Calculated properties

Zr-In-Al compound Zr₃In₂Al (P4/mmm), (110) surface plane, film 4.4 angstroms in thickness / LDA (remark: doubtful: it includes the strain energy of another functional's geometry) / E_surf 1.65 J m⁻²
Cs₅F₄H(110) slab (I4/m), film 13.4 angstroms in thickness / HSE06 / E_surf 0.18 J m⁻²
CdGa4Sb4S (R3m), (11-20) surface, 6.4 Å film / r2SCAN / E_surf 0.54 J m⁻²
Co-Pt compound Co₂Pt (I4/mmm), (110) surface plane, film 7.4 angstroms in thickness / BEEF-vdW (remark: doubtful: it includes the strain energy of another functional's geometry) / E_surf 2.15 J m⁻²
lithium titanium nitride (Li₂TiN₂) (P3̄m1), (112̄0) surface plane, film 6.1 angstroms in thickness / GAM / E_surf 0.93 J m⁻²
Sc-Pd-In compound Sc₃Pd₂In₃ (P6̄2m), (101̄0) surface plane, film 12.8 angstroms in thickness / PBEsol / E_surf 1.60 J m⁻²
BaPd2Ga (P63/mmc), (11-20) surface, 8.8 Å film / LDA (remark: doubtful: it includes the strain energy of another functional's geometry) / E_surf 1.11 J m⁻²
calcium platinum arsenide (Ca₂PtAs₂) (C2/m), (110) surface plane, film 7.9 angstroms in thickness / PBEsol / E_surf 1.04 J m⁻²
bcc Fe(110) slab, film 7.9 angstroms in thickness / LDA / E_surf 3.19 J m⁻² [measured: Fe (bcc, Im-3m): mean surface energy = 2.1 J/m²]
Co-Pt-Ni compound CoPt₃Ni₂ (C2/m), (100) surface plane, film 6.5 angstroms in thickness / r2SCAN / E_surf 1.66 J m⁻²
radium zirconium oxide (Ra₂ZrO₄) (I4/mmm), (100) surface plane, film 10.5 angstroms in thickness / HSE06 / E_surf 0.89 J m⁻²
gold rhodium oxide (AuRhO₂) (P6₃/mmc), (101̄0) surface plane, film 10.6 angstroms in thickness / MACE-MPA-0 (machine-learned potential) / E_surf 0.80 J m⁻²
AuCu4 (Immm), (010) surface, 3.5 Å film / r2SCAN+D4 / E_surf 1.82 J m⁻² [measured: Cu0.8Au0.2 (alloy): mean surface energy = 1.16 J/m² (1123 K)]
C₄Si₂TiW(112̄0) slab (P3m1), film 4.7 angstroms in thickness / PET-MAD-S 1.6 (machine-learned potential) / E_surf 2.25 J m⁻²
Y-Co compound Y₃Co (Pnma), (100) surface plane, film 10.3 angstroms in thickness / PBEsol / E_surf 1.23 J m⁻²
Cd2ZnS3 (P63mc), (10-10) surface, 10.4 Å film / PBEsol / E_surf 0.37 J m⁻²
Mg-Sc-Pd compound MgSc₂Pd₃ (P4/mmm), (101) surface plane, film 9.3 angstroms in thickness / MACE-MPA-0 (machine-learned potential) / E_surf 1.37 J m⁻²
RbCaCl3 (P4/mbm), (100) surface, 3.7 Å film / PBEsol / E_surf 0.28 J m⁻²
La5Ag4 (C2/m), (010) surface, 6.0 Å film / r2SCAN+D3(BJ)+SOC (remark: doubtful: it includes the strain energy of another functional's geometry) / E_surf 0.99 J m⁻²
BaPdAgZn (R3m), (11-20) surface, 11.2 Å film / optB86b-vdW (remark: doubtful: it includes the strain energy of another functional's geometry) / E_surf 0.85 J m⁻²
Pb3CdS4 (Imm2), (100) surface, 4.1 Å film / r2SCAN+rVV10 / E_surf 0.35 J m⁻²
Ni-Cu compound Ni₄Cu₅ (I4/mmm), (100) surface plane, film 11.2 angstroms in thickness / PET-OMat-S (machine-learned potential) / E_surf 2.00 J m⁻²
MgLaZn (P-62m), (10-10) surface, 19.1 Å film / r2SCAN+SOC (remark: doubtful: it includes the strain energy of another functional's geometry) / E_surf 1.05 J m⁻²
Ag₂AlBO₄(100) slab (I4̄), film 9.6 angstroms in thickness / PBEsol / E_surf 1.37 J m⁻²
La-Ag-Cu compound La₂AgCu (Pmn2₁), (100) surface plane, film 4.7 angstroms in thickness / BLYP (remark: doubtful: it includes the strain energy of another functional's geometry) / E_surf 0.78 J m⁻²
hafnium niobium nitride (Hf₄NbN₄) (I4/m), (001) surface plane, film 4.5 angstroms in thickness / PBEsol / E_surf 1.89 J m⁻²
ThCr2Si2-type BaRu2As2 (I4/mmm), (101) surface, 7.8 Å film / PET-OMAD-S (machine-learned potential) / E_surf 1.31 J m⁻²
ordered K₀.₅Na₀.₅HgBr₃(112̄0) slab (R3̄), film 7.1 angstroms in thickness / r2SCAN (remark: doubtful: the cells may differ in a second way, such as a distortion that only some of them made, so their differences needn't come from the stated change) / E_surf 0.08 J m⁻²
Zr2AuAg (P4/mmm), (110) surface, 4.3 Å film / r2SCAN / E_surf 1.48 J m⁻²
zirconium tungsten silicide (Zr₂WSi₂) (P4/mbm), (100) surface plane, film 10.0 angstroms in thickness / HSE06 (remark: doubtful: it includes the strain energy of another functional's geometry) / E_surf 2.83 J m⁻²
mercury lead bromide (HgPb₂Br₄) (C2/m), (110) surface plane, film 8.4 angstroms in thickness / PBEsol / E_surf 0.15 J m⁻²
scandium indium selenide (Sc₂InSe) (P6₃/mmc), (112̄0) surface plane, film 7.3 angstroms in thickness / PET-OMAD-S (machine-learned potential) / E_surf 0.99 J m⁻²